First-principles data

When cubic Rh2TiAl (Fm-3m, no. 225) is calculated with DFT-r2SCAN, the computed bandgap is 0.00 eV.
We ran DFT-HSE06 on Rb3Ac2Ta3O12 (R3) and found that its computed bandgap is 4.98 eV.